Q: What does BEEF-vdW give for MgZrNi₂ (110) [Fm3̄m] (4.4 Å film)?
A: The electronic density of states near the Fermi level (within about 0.2 eV) is 0.950 states/eV per atom.

Q: What does GAM give for VW₂Ge₃Si₃ [I4mm]?
A: The electronic density of states near the Fermi level (within about 0.2 eV) is 0.308 states/eV per atom.